First-principles data

At the r²SCAN+rVV10 level, Rb6H2ICl3 (space group C2/m) shows a hole effective mass along b of 4.5 m₀.